CH3CH2O adsorbed on the Ru(0001) surface precovered with 5.9 × 10^14 CH3/cm², cell cross-section 1.02 nm^2 by rev-vdW-DF2 → d_min(O–Ru), adsorbate O to surface Ru 2.15 Å, d_max(C-H) within the adsorbate 1.11 Å, length of the C–C bond in the adsorbed state 1.51 Å, C–O bond length in the adsorbate 1.44 Å